Simulation summary

compound  system  theory  remark  binding energy (positive if bound) relative to interstitial H 7.9 Å into the Si (Fermi level at mid-gap of Si) [eV]  binding energy (positive if bound) relative to interstitial H 7.9 Å into the Si (Fermi level at the CBM of Si) [eV]
P on Si's site with added H near the interface of HfSiO4 on Si(001)  3.2 Å into the Si from interface 1, the upper (001) face of Si against HfSiO4  r²SCAN  one site in one model; not checked against measurements  0.98  1.33